DFT results

Compound & Space group & Method & Result \\
\hline
trigonal rhodium technetium oxide RhTc2O6 & P-31m, trigonal & DFT-r2SCAN & formation energy ΔEcp relative to the most competing phases 47 meV per atom; Fermi-level density of states 0.41 per eV per atom \\
rhombohedral lead zirconium nitride Pb4Zr9N6 (0001) surface & R-3m, rhombohedral & DFT-r2SCAN & work function φ 4.66 eV \\